Q: What does optB88-vdW//rev-vdW-DF2 give for TaI5 on Al-terminated Al3Ta(110) with a preadsorbed CH3CH(CH2)CH3 density of 3.6 × 10¹⁴ cm⁻² (surface cell area 1.4 nm²) (remark: a rough estimate, and no saddle)?
A: The penetration energy of the molecule through the preadsorbed layer vs. gas phase is 1.50 eV.

Q: What does PBEsol on r2SCAN+rVV10 geometries give for perovskite CaTiO3 with 1 Ca replaced by Na and 1 Ti by Ta in a supercell of 8 formula units (single quasirandom supercell with P1 symmetry at zero stress, pseudocubic axes a, b, c from shortest to longest) (remark: not checked against measurements)?
A: The a-axis Born effective charge averaged over the Ca atoms is 2.41 e, the mean calcium dynamical effective charge along the b axis is 2.42 e, the average Born effective charge of Ca along the c axis is 2.48 e, the a-axis Born effective charge averaged over the Na atoms is 1.11 e, the mean sodium dynamical effective charge along the b axis is 1.16 e and the average Born effective charge of Na along the c axis is 1.06 e.

Task: estimate the r2SCAN-D4//ωB97X-D3(BJ) result for the pre-reaction complex of the gas-phase insertion MoI4 + SiF2 → Mo(SiF2I)I3 (triplet state) (remark: not checked against measurements).
Answer: relative enthalpy at 298 K (vs. separated reactants) -16.3 kJ/mol

Task: estimate the HSE06 result for a carbon–tantalum defect pair (C_O–Ta_Hf) in baddeleyite-type HfO2 (charge 0, spin 1/2, on the O site with 4 Hf at a mean 2.20 Å, about C1 symmetry, nucleus: Ta with 6 O at 1.96 to 2.26 Å and 1 C at 2.03 Å, part of the defect, 2.03 Å from the atom with the most spin) (remark: transition-metal guests' couplings missed their lab check; this charge is never the stable one; the PAW potential made test molecules' isotropic parts too large; the isotropic part lacks core polarization; in a test radical the isotropic part was over 25% off the all-electron value).
Answer: A_iso(¹⁸¹Ta) -66.2 MHz

Q: What does PBEsol give for polar o-HfO2 with 12.5% of the cations replaced by Al and 3.12% of the O sites left vacant as compensation (0% biaxially strained (111) film, disorder represented by a single Hf28Al4O62 SQS, concerted polarization flip via Pbcm as the oxygens pass between cations from one side of their plane to the other) (remark: not checked against measurements; a more distorted form of the stress-free polar phase is lower)?
A: The polarization switching barrier is 175.5 meV per formula unit, the energy of the switched state relative to the initial state, with the dopant sites unchanged is 17.8 meV per formula unit and the Ps = ΔP/2 along the c axis is 82.9 μC cm⁻².

Task: estimate the r2SCAN result for an H atom (neighbours Zn at 1.76 Å (which has 3 O), Zn at 1.78 Å (3 O), Zn at 1.88 Å (3 O); nearest O at 2.70 and 2.79 Å) at an O vacancy holding one H (charge -1; as H on metal; the missing O was bonded to 4 Zn; nearest metals Zn at 1.9 Å, Zn at 1.9 Å, Zn at 2.0 Å, Zn at 2.5 Å and In at 3.0 Å) in amorphous oxide of In and Zn in the atomic ratio 1:5 (remark: such values missed their lab check, which had only other elements; a learned potential made the glass; it may ionize in a larger cell; metals trap two of the electrons, and in HSE06 such forms are almost never as stable as charge +1).
Answer: ²H quadrupole coupling constant C_Q 0.038 MHz and EFG asymmetry parameter η 0.80

Task: estimate the HSE06 result for iridium incorporated on the cadmium sublattice (Ir_Cd) in wurtzite CdSe in P63mc, No. 186.
Answer: shortest Ir–Se separation, defect charge +2 2.38 angstrom and Ir off-site displacement, q = +2 0.09 angstrom

Task: estimate the HSE06-D3//r2SCAN+rVV10 result for GaMe3 adsorbed on β-Si3N4(0001) with 6.0 Si-H and 6.0 NH per nm² (undissociated, 0.67 molecules/nm²) (remark: not checked against measurements).
Answer: adsorption energy E_ads (negative = exothermic) -0.81 eV

Task: estimate the r2SCAN+rVV10 result for the etch step (*CH2)SiF(CH3)2 + HCl(g) → *CH3 + SiClF(CH3)2(g) (HCl breaking the last Si-C back bond) on α-cristobalite SiO2(101) slab terminated by 4.9 single Si–OH groups per nm² of surface (1.63 nm² surface cell).
Answer: zero-point contribution to the activation barrier measured from the adsorbed reactant -0.02 eV, transition-state ZPVE relative to that of the separated reactants 0.03 eV, ZPE correction to E_ads (before reaction) 0.05 eV and ZPE(separated products) − ZPE(separated reactants) 0.10 eV

Task: estimate the r2SCAN result for an In atom (bonded to 5 O; 3.28 Å from the defect) at interstitial H (charge -1; as H on metal; nearest metals In at 1.8 Å, In at 2.0 Å, In at 3.1 Å, In at 3.2 Å and In at 3.2 Å) in amorphous In2O3 (remark: such values missed their lab check, which had only other elements; a learned potential made the glass; usually not the lowest form at this charge).
Answer: ¹¹⁵In nuclear quadrupole coupling constant (C_Q) 180 MHz and EFG asymmetry parameter η 0.78

Q: What does r2SCAN give for a carbon–vacancy defect pair (C_As–Va_Ga) in GaAs (M_tot = 2 μ_B at q = -2, M_tot = 1 μ_B at q = -3) (remark: the pair isn't bound at some charges; such barriers missed their lab check, and real ones can be far lower)?
A: The ΔEb for electron capture, q = -2 (classical, from potential energy curves along the configuration coordinate) is 0.16 eV, the non-radiative electron-capture barrier by Marcus theory, starting from charge state -2 is 0.27 eV and the Marcus barrier height for hole trapping at the defect with charge -3 is 0.44 eV.

Task: estimate the r2SCAN result for a free-standing 1.18 nm thick (111) film of Mo in Im-3m (13 atomic layers, with 5.8 H atoms/nm² adsorbed in an ordered layer on the top face, 300 K, current along [1-21]) (remark: not checked against measurements).
Answer: ballistic conductance per unit width G/W 7.26 G₀/nm, G_ballistic/A 0.476 ×10¹⁵ S/m², ballistic G/A as a fraction of the bulk value 0.399, σ/σ_bulk in the constant relaxation time approximation with τ = τ_bulk 0.134 and ballistic conductance normalized to the clean-film value in the same crystallographic direction 1.01

Task: estimate the r2SCAN with semicore states result for an O atom (bonded to 4 In at 2.08 to 2.39 Å) in amorphous In-Ga-Zn oxide (In:Ga:Zn = 4:1:1) (defect-free, quenched sample 6) (remark: such values missed their lab check; a learned potential made the glass; the sign means little, as η is near 1).
Answer: ¹⁷O NMR quadrupolar coupling parameter C_Q -3.16 MHz

Task: estimate the LAK on r2SCAN geometries result for a Ga atom (bonded to 5 O at 1.86 to 2.07 Å) in non-crystalline In–Ga–Zn oxide with [In]:[Ga]:[Zn] = 2:3:1 (defect-free, melt-quenched sample 6) (remark: such values missed their lab check; a learned potential made the glass).
Answer: ⁷¹Ga QCC (C_Q) 12.1 MHz

Q: What does LAK on r2SCAN geometries give for an O atom (bonded to 1 Ga and 2 Zn at 1.81 to 1.99 Å) in amorphous Ga-Zn oxide (Ga:Zn = 1:5) (defect-free, quenched sample 3) (remark: such values missed their lab check; a learned potential made the glass)?
A: The ¹⁷O NMR quadrupolar coupling parameter C_Q is -3.82 MHz.

Q: What does r2SCAN on HSE06 geometries give for a hafnium–silicon defect pair (Hf_Al–Si_Al) in α-Al2O3 in R-3c, No. 167 (charge +1, spin 1/2, about C3 symmetry, nucleus: Al with 6 O at 1.81 to 2.01 Å, 3.8 Å from the atom with the most spin, mean of 3 alike) (remark: this charge is never the stable one; the isotropic part lacks core polarization)?
A: The isotropic component of the aluminum-27 hyperfine interaction is 9.81 MHz and the b(²⁷Al) = (A∥ − A_iso)/2 is 0.91 MHz.

Task: estimate the r2SCAN result for an In atom (with a share of the trapped electrons; neighbours O at 2.14, 2.22, 2.24, 2.24 and 2.26 Å; nearest metal Ga at 3.15 Å; 1.98 Å from the defect) at an O vacancy (charge 0; the missing O was bonded to 3 In and 1 Ga; nearest metals Ga at 1.6 Å, In at 2.0 Å, In at 2.3 Å, In at 2.7 Å and Ga at 3.4 Å) in amorphous In-Ga oxide (In:Ga = 3:1) (remark: a learned potential made the glass; it may ionize in a larger cell).
Answer: s-electron gain inside the atomic sphere vs. the same atom with no defect 0.05

Q: What does HSE06 give for an O atom (bonded to 2 Si at 1.60 to 1.62 Å with an angle of 161°; 4.1 Å from the defect's centre; 1.9 Å into the amorphous SiO2 from the interface) at a Si dangling bond (backed by three Si, a centre of the Pb family) (charge 0; spin moment 1 μB; 1.1 Å into the Si from the interface) in a stack of SiO2 on Si(111) (model 2) (remark: one small model of the interface)?
A: The IAO-derived net atomic charge q(O) in the ground state is -0.91 e.

Task: estimate the PBEsol result for Mg at the Σ5 (001) twist grain boundary in fcc Ir (1.35 solute atoms per nm²) (remark: the same calculation in r2SCAN missed its lab check).
Answer: minimum segregation energy over all sites, relative to the most stable bulk Ir site (negative if bound) -0.55 eV

Task: estimate the rev-vdW-DF2 result for the reaction Rh(MeCp)(chd)(g) + 11/2 O3(g) → Rh(s) + C6H6(g) + 6 CO2(g) + 9/2 H2O(g) (chd: 1,3-cyclohexadiene) (remark: this method missed its lab check, putting depositions too far uphill).
Answer: E_elec(products) − E_elec(reactants) -42.05 eV, free energy of reaction, ΔGr, at 200 °C and a partial pressure of 1 bar for each gas -45.20 eV, free energy of reaction, ΔGr, at 300 °C and a partial pressure of 1 bar for each gas -45.90 eV and free energy of reaction, ΔGr, at 400 °C and a partial pressure of 1 bar for each gas -46.59 eV

Q: What does rev-vdW-DF2 give for the band of the Si-H stretch of SiH bonded to three Si (one mode per cell) at the reacting site after the step Cl* + H* → HCl(g) (at two top atoms that face each other across a trough (Ge-Cl and Ge-H)) on Si(110) slab with H atoms on the remaining surface sites (cell area 1.3 nm²) (remark: the product may have lower forms)?
A: The harm. freq. is 2070 cm⁻¹.

Q: What does HSE06 on r2SCAN+rVV10 geometries give for polar o-ZrO2 with 6.25% of the cations replaced by La and 1.56% of the O sites left vacant as compensation (lattice-matched to the polar phase's (111) plane under -2% biaxial strain, own minimum-energy orientation, cation disorder from a single Zr30La2O63 SQS) (remark: not checked against measurements)?
A: The energy relative to the polar orthorhombic Pca2_1 film is -0.7 meV per formula unit.

Q: What does rev-vdW-DF2 give for the formation of 2 H* from surface-bound H2 on the (0001) facet of Ru with NH already adsorbed at an areal density of 9.8 nm⁻² (surface cell area 1.02 nm²) (remark: this method missed its lab check on clean surfaces' barriers; the layer rearranges into a higher form than its reference, and a lower one may exist; getting through the layer probably has a higher barrier; it binds differently on the clean surface)?
A: The transition-state energy relative to that on the clean surface, both referenced to the gas phase is 0.51 eV.

Task: estimate the HSE06 result for Fe on Si's site in zinc-blende SiGe in F-43m (an ordered alloy, charge -1, spin 5/2, about Td symmetry, nucleus: Ge with 4 Si at 2.39 to 2.40 Å, 6.06 Å from the atom with the most spin, mean of 12 alike) (remark: the ground state is unsure; the isotropic part lacks core polarization).
Answer: ⁷³Ge isotropic HF parameter a -1.24 MHz and anisotropic ⁷³Ge hyperfine coupling constant b (A∥ = a + 2b) -0.20 MHz

Task: estimate the HSE06 ΔSCF on r2SCAN geometries result for a fluorine–zirconium defect pair (F_O–Zr_Sc) in C-type Sc2O3 (charge 0, on the Sc site with 6 O at 2.08 to 2.16 Å, atom: F with 3 Sc at 2.14 to 2.27 Å, 1 Zr at 2.64 Å and 4 O at 2.66 to 2.76 Å, part of the defect) (remark: such values missed their lab check, which had only other elements).
Answer: ΔEB(F 1s) relative to F_O (q = +1) -0.73 eV

Q: What does RPBE//rev-vdW-DF2 give for the reaction Mo(HCl)(NH)* → Mo(NH)* + HCl* on Mo/N-terminated β-Mo2N(001) (remark: this method puts whole depositions too far uphill; the program warned about an electronic state)?
A: The energy of reaction with all species adsorbed separately is 0.17 eV.

Task: estimate the PBEsol result for an isolated Ru adatom on Ag(111) under 3% biaxial tensile strain (remark: not checked against measurements).
Answer: lowest-barrier direction's hop activation energy 0.032 eV

Task: estimate the r2SCAN+rVV10 result for the band of the bend of OH bonded to In and Zr (the highest in wavenumber of 3 such; one mode per cell) at the reacting site after the step O-ZrCl3* + H2O → O-ZrCl2(OH)* + HCl (earlier: ZrCl4 binds at O-H and loses Cl as HCl) on amorphous InGaZnO4 with 6.9 OH per nm² (1.2 nm² cell) (remark: not checked against measurements; one small patch, and a learned potential made the glass; other bonds also changed, which the equation doesn't show; the product may have lower forms).
Answer: IIR per cell (E ⊥ surface) 13 km/mol

Task: estimate the harmonic transition-state theory on RPBE//rev-vdW-DF2 result for the reaction of adsorbed SiCl with adsorbed H to form adsorbed HCl and adsorbed Si on cobalt (0001) (remark: the path's real top is probably higher; only an estimate, as no saddle converged).
Answer: log10 of the forward rate constant in site⁻¹ s⁻¹ at 200 °C and unit coverages -9.1, log10 of the forward rate constant in site⁻¹ s⁻¹ at 300 °C and unit coverages -5.0, log10 of the forward rate constant in site⁻¹ s⁻¹ at 400 °C and unit coverages -2.2 and common logarithm of the rate constant of the back reaction in s⁻¹ per site, at 300 °C and unit coverages 9.8

Task: estimate the rev-vdW-DF2//r2SCAN+rVV10 result for the etch step *RuF3 + *F → RuF4(g) (the Ru is an adatom, and takes F from the terrace) on RuAl(110) bearing 9.0 F per nm² on the terrace (1.00 nm² surface cell) (remark: not checked against measurements; a structure isn't fully relaxed; includes a rearrangement of the surface; its electronic state is in doubt; other bonds change too; r2SCAN+rVV10's magnetism here may be an artefact; the saddle may be that of another motion).
Answer: ETS − EIS 1.81 eV

Task: estimate the r2SCAN result for an In atom (bonded to 6 O; 2.82 Å from the defect) at interstitial H (charge -1; as a hydroxyl; nearest metals Zn at 2.6 Å, Zn at 2.6 Å, In at 2.6 Å, In at 2.8 Å and In at 2.8 Å) in non-crystalline In–Ga–Zn oxide with [In]:[Ga]:[Zn] = 2:1:3 (remark: such values missed their lab check, which had only other elements; a learned potential made the glass; it may ionize in a larger cell; metals trap two of the electrons, and in HSE06 such forms are almost never as stable as charge +1; includes a lasting rearrangement of the glass).
Answer: ¹¹⁵In nuclear quadrupole coupling constant (C_Q) 208 MHz and EFG asymmetry parameter η 0.57

Q: What does HSE06 give for a lanthanum–vacancy defect pair (La_Hf–Va_O) in ordered Hf0.5Zr0.5O2 in Pc, No. 7 (polar orthorhombic phase, Hf and Zr in alternate (001) planes, charge -2, spin 1/2, on the O site with 2 Hf and 1 Zr at a mean 2.11 Å, about C1 symmetry, nucleus: Hf with 6 O at 2.06 to 2.27 Å, 3.36 Å from the atom with the most spin)?
A: The Voronoi atomic spin population ρ is 0.096 electrons, the integrated p spin density inside the atomic PAW sphere is 0.001 electrons and the d-orbital spin population in the atom's PAW sphere is 0.066 electrons.